Simulation summary

At the one-shot HSE06 on r2SCAN+rVV10 orbitals and geometries level, a free-standing (110) slab of monoclinic (P21/c) ZrO₂ with 8 cation layers (H₂O adsorbed on both faces, 1 per 39 Å² on each) (remark: the same calculation in r2SCAN+rVV10 missed its lab check) shows a surface energy γ (mean of both faces, relative to the crystal and free H2O at 0 K) of 0.68 J/m² and an E_ads per H₂O on the clean slab (negative if exothermic) of -1.667 eV. At the PBEsol on r2SCAN+rVV10 geometries level, a free-standing (111) slab of monoclinic (P21/c) HfO₂ with 5 cation layers (2 F in place of one O, substitution density 1 per 49 Å² on each surface) (remark: not checked against measurements) shows a surface energy γ (mean of both faces, relative to the crystal and free HF and H2O at 0 K) of 0.68 J/m², a formation energy relative to bulk monoclinic P21/c and gas-phase HF and H₂O at 0 K of 205.1 meV per cation, an energy of the exchange reaction between the bare film and HF, evolving H₂O, per O replaced by 2 F (negative if exothermic) of -2.199 eV and an absolute vacuum-level difference between the two surfaces of 0.00 eV. According to LDA on r2SCAN+rVV10 geometries, a free-standing (101) film of 8 cation layers cut from polar orthorhombic (Pca21) Hf0.5Zr0.5O2 (polar axis c, Hf and Zr in alternate planes, in-plane lattice relaxed, with areas as cut, with 1 × (OH⁻ added on the positive face and H⁺ added on the negative face) per 37 Å² cell) (remark: not checked against measurements) has a surface energy γ (mean of both faces, relative to the crystal and free H2O at 0 K) of 1.21 J/m², a formation energy relative to monoclinic P21/c bulk and gas-phase H₂O at 0 K of 391.5 meV per cation and a bulk energy difference ΔE, parent phase minus monoclinic (P21/c) phase of 43.3 meV per cation.